Calculated properties

## ZnIr<sub>3</sub> (100) surface (I4/mmm, No. 139), film thickness 3.8 Å
GGA-PBEsol results
WF: 5.04 eV

## CuNi<sub>2</sub>Co<sub>2</sub>, slab cut parallel to the (10-10) plane, film thickness ~8 Å, plane indexed on the ordered lattice, Ir replacing the outermost Ni atoms
HSE results
WF: 4.49 eV

## CaPtAs (P-6m2), (11-20) surface, 4.2 Å film
DFT-LDA results
WF: 4.04 eV

## ZnAg<sub>4</sub>Pd<sub>5</sub> (110) surface (P4/mmm, No. 123), film thickness 6.0 Å
rev-vdW-DF2 results
WF: 5.06 eV

## TiVGe (Pnma), (100) surface, 13.2 Å film
rMS-RPBEl results
WF: 3.01 eV

## Zr₂Pt₂AlBi (No. 122), (110) surface plane, t_film = 8.9 Å
r²SCAN results
WF: 3.92 eV

## Pt<sub>5</sub>YMg<sub>4</sub> (101) surface (P4/mmm, No. 123), film thickness 9.8 Å
GGA-PBEsol results
WF: 3.91 eV

## GaPdMg (100) surface (Pnma, No. 62), film thickness 8.7 Å
r²SCAN+rVV10+SOC results
WF: 3.71 eV

## NbZrHfS<sub>6</sub>, neutral antisite Nb on the Zr sublattice in a sheet, supercell of 36 atoms
HSE12s results
WF: 5.64 eV

## CuBr2 (C2/m), sheet, 2 layers
rev-vdW-DF2 results
WF: 6.14 eV

## CoScH<sub>3</sub> (100) surface (Cmcm, No. 63), film thickness 5.2 Å
DFT-LDA results
remark: doubtful
WF: 3.36 eV

## AlOs, slab cut parallel to the (110) plane, about 11 Å thick, with iridium in place of the outermost osmium
PBEsol+SOC results
WF: 5.07 eV

## CuPt (110) surface (Pmc2<sub>1</sub>, No. 26), film thickness 11.4 Å
HSE results
WF: 4.90 eV

## Nb<sub>9</sub>Ta<sub>2</sub> (001) surface (C2/m, No. 12), film thickness 18.6 Å
vdW-DF2 results
WF: 4.24 eV

## Ir<sub>2</sub>Sc<sub>4</sub>Si, slab cut parallel to the (0001) plane, film thickness ~15 Å, plane indexed on the ordered lattice, Ti replacing the outermost Sc atoms
MS-B86bl results
remark: doubtful
WF: 2.98 eV

## Zr5RuFe4 (P4/mmm), (110) surface, 6.7 Å film
r²SCAN results
remark: doubtful
WF: 4.17 eV

## PdBaP (11-20) surface (P-6m2, No. 187), film thickness 10.4 Å
sX-LDA results
WF: 3.25 eV

## LaYAg2 (Fm-3m), (110) surface, 7.8 Å film
r²SCAN results
WF: 3.04 eV

## Al<sub>8</sub>Ga<sub>2</sub>V (001) surface (P-1, No. 2), film thickness 20.8 Å
r²SCAN results
WF: 4.37 eV

## V2AlN (R-3m), (11-20) surface, 8.6 Å film
GGA-PBEsol results
WF: 3.95 eV

## MnNiCu2 (I-4m2), (100) surface, 7.2 Å film
r²SCAN+rVV10 results
WF: 4.37 eV

## Au<sub>3</sub>Ba<sub>2</sub> (10-11) surface (R-3m, No. 166), film thickness 12.2 Å
GGA-PBEsol results
WF: 2.03 eV

## NiCoZr<sub>2</sub>Sb<sub>2</sub> (110) surface (I-42d, No. 122), film thickness 6.4 Å
HISS results
WF: 3.92 eV

## PuGe<sub>3</sub> (111) surface (Pm-3m, No. 221), film thickness 7.2 Å
PBEsol+D3(BJ) results
remark: not the ground state
WF: 4.02 eV